Computed values

Compound	System	Method	Shortest adsorbate–surface O–Ti distance [Å]	Largest-magnitude change in Si-O bond length on adsorption (signed) [Å]	Largest-magnitude change in C-O bond length on adsorption (signed) [Å]	Largest-magnitude change in Si-C bond length on adsorption (signed) [Å]
SiMe3(OEt) adsorbed on bare TiN(100)	undissociated, 0.86 molecules/nm²	r²SCAN+rVV10	2.40	0.034	0.022	0.013